PBE run on Cs2Rb3KBr6 in Cmmm, no. 65 finished: mean nearest-neighbour (NN) distance of potassium for a coordination number of 8 = 3.664 angstrom